With DD-RSH-CAM, we obtain for Re replacing Al in rhombohedral perovskite LaAlO3 a r_min(Re–O), charge state q = +1 of 1.98 angstrom, an off-center distance of the Re dopant, charge state +1 of 0.00 angstrom, a r_min(Re–O), charge state q = 0 of 2.02 angstrom, an off-center distance of the Re dopant, charge state 0 of 0.00 angstrom, a r_min(Re–O), charge state q = -1 of 2.06 angstrom and an off-center distance of the Re dopant, charge state -1 of 0.00 angstrom.